With RPBE, we obtain for B interstitial at the coincidence-site-lattice interface between NiAl(110) and Ta-terminated TaN(0001) with the WC structure (one solute atom per 1.51 nm², matched at 13:20 surface cells, rotated by 16.1°, TaN strained by 1.5% and -0.6%) (remark: not checked against measurements; an idealized interface, with no sites tried inside the TaN) a segregation energy of the most favorable segregation site, with respect to an interstitial site in bulk NiAl (negative for binding) of -3.05 eV. Calculations on a vacant oxygen site in IGZO (P2/m) (Ga and Zn ordered in rows, charge 0, on the O site with 2 Ga at 1.88 to 2.15 Å and 2 Zn at 1.97 Å, atom: Zn with 4 O at 2.01 to 2.28 Å, 1.7 Å from the defect) with HSE06 ΔSCF on r2SCAN geometries (remark: such values missed their lab check, which had only other elements) yield a Zn 2p binding energy shift with respect to the pristine bulk of 0.16 eV. Calculations on a vacancy of Al in wurtzite AlN (P63mc) (charge -1, spin 1, about Cs symmetry, nucleus: Al with 4 N at 1.87 to 1.93 Å, 1.87 Å from the atom with the most spin, mean of 2 alike) with PBEsol on HSE06 geometries yield a quadrupole coupling constant CQ(²⁷Al) of 6.16 MHz and an atomic spin population (Voronoi partitioning) of 0.000 electrons. With rev-vdW-DF2, we obtain for Al(acac) adsorbed on Ir(111) (acac: acetylacetonate) a sum of net atomic Bader charges over the adsorbate of 1.34 e, a ΔΦ upon adsorption (1 adsorbate per 1.03 nm²) of -1.56 eV and a maximum harmonic vibrational wavenumber of the adsorbate of 3121 1/cm. Calculations on SOCl₂ adsorbed on α-cristobalite SiO₂(101) with 4.9 × 10¹⁴ single silanols per cm² (coverage 0.61 per nm², intact) with r2SCAN+rVV10 (remark: this method missed its lab check) yield an Ead (negative values indicate attraction to the surface) of -0.53 eV. With harmonic transition-state theory on rev-vdW-DF2, we obtain for bond scission in SiH₃Cl* yielding SiH₂Cl* + H* on TiSi₂(111) (Strukturbericht C54, Si-terminated, 8.8 preadsorbed Si* per nm²) (1.36 nm² cell) (remark: this method missed its lab check on clean surfaces' barriers) a lg(k_fwd/s⁻¹) at 200 °C of 2.4, a lg(k_fwd/s⁻¹) at 300 °C of 4.0, a lg(k_fwd/s⁻¹) at 400 °C of 5.1, a log10 of the reverse rate constant in s⁻¹ at 300 °C, per site at unit coverages of 0.3 and a log10 of the reaction probability per gas-surface collision at 300 °C of -8.4. With DD-RSH-CAM, we obtain for an aluminum atom occupying a barium lattice site in tetragonal barium titanate (P4mm) (remark: the perfect host is probably unstable at 0 K; a further charge may be stable; this method missed its lab check) an upper limit of the stable charge-state range of 1 e and a lowest stable net charge of 0.00 e. With CCSD(T)//ωB97X-D3(BJ), we obtain for the electron-induced loss of a singly charged fluorine cation from gas-phase FeOF leaving neutral FeO and 2 free electrons (remark: not checked against measurements; some of this molecule's thresholds have a large triples correction; a ground state's spin is unsure) a thermodynamic threshold energy at 0 K of 22.58 eV.